## the reaction SiH2I2* → SiHI2* + H* on Ni-terminated δ-Ni2Si(100) (axes b < a < c) precovered with 5.7 Cl per nm², 1.05 nm² cell
RPBE//rev-vdW-DF2 results
remark: not checked against measurements; an adsorbed state may be short-lived; it may split as it lands
ΔE_rxn (species adsorbed separately): -0.58 eV

## magnesium and zirconium co-doped Al0.75Sc0.25N, rocksalt phase, at 8.33% and 8.33% of the cation sites, respectively, fully relaxed, single Al28Sc12Zr4Mg4N48 SQS
r2SCAN+rVV10 results
remark: this method missed its lab check
ΔE relative to wurtzite: 59.4 meV per formula unit

## gaseous PtHMe(cod), name: (1,5-cyclooctadiene)hydrido(methyl)platinum
G0W0@ωB97X-D3(BJ)//ωB97X-D3(BJ) results
remark: not checked against measurements
negative of the energy of occupied level 7 relative to vacuum, counted from the highest, degenerate levels grouped: 11.9 eV
negative of the energy of occupied level 8 relative to vacuum, counted from the highest, degenerate levels grouped: 12.8 eV
negative of the energy of occupied level 9 relative to vacuum, counted from the highest, degenerate levels grouped: 13.0 eV
negative of the energy of occupied level 10 relative to vacuum, counted from the highest, degenerate levels grouped: 13.4 eV
negative of the energy of occupied level 11 relative to vacuum, counted from the highest, degenerate levels grouped: 14.5 eV
negative of the energy of occupied level 12 relative to vacuum, counted from the highest, degenerate levels grouped: 14.8 eV

## amorphous HfO2 between TiN(001) electrodes, Hf atom (bonded to 2 N at 2.01 to 2.15 Å and 4 O at 2.08 to 2.25 Å; bonded to the added N; 2.2 Å into the amorphous HfO2 from the electrode's outer plane) at N on O's site (2.4 Å into the amorphous HfO2 from the electrode's outer plane) in a stack
PBEsol ΔSCF on r2SCAN geometries results
remark: atoms' shifts narrowly missed their lab check; one small model of the interface; the stack has a lower, rebuilt form; includes a wider rearrangement of the stack; a final state screened by an electron from the metal, up to 1 eV under the poorly screened one; the oxide's binding energies are probably too high
Hf 4f binding-energy shift from gaseous HfF4 (Fermi-level reference for the solid, vacuum-level reference for the gas): -9.56 eV